[HSE06] YMn3Al2Ga2O12 [C2/m] (remark: not the ground state): bulk modulus = 227 GPa
[r²SCAN] InAl2P2As [Imm2]: bulk modulus = 78 GPa
[HSE06] NaCl-type BaPo: bulk modulus = 27 GPa
[LDA] KRbLiHgF6 [F-43m]: bulk modulus = 62 GPa
[MACE-MPA-0 (machine-learned potential)] Ca4CoNi3O4 [Fmmm]: bulk modulus = 82 GPa
[HSE06] LiCa2Y3S6 (lithium calcium yttrium sulfide) [C2/m]: bulk modulus = 70 GPa
[r²SCAN] Sn2HgO2Cl2 [C2/m]: bulk modulus = 22 GPa
[PET-OMat-S (machine-learned potential)] intermetallic Pd2PtAu7Ag [Cm]: bulk modulus = 145 GPa